Crystal & System & Functional & Ground-state Bader charge of Pt [e] & net Bader charge of the core-ionized platinum atom, core-hole charge included [e] \\
\hline
bare Pt(111) slab & surface Pt atom (bonded to 9 Pt, and to N of the adsorbate; 0.1 Å above the adsorbate-free surface's top heavy atom) beside intact adsorbed NH3, at a coverage of 0.94/nm² & r2SCAN on r2SCAN+rVV10 geometries & 0.13 & 0.14 \\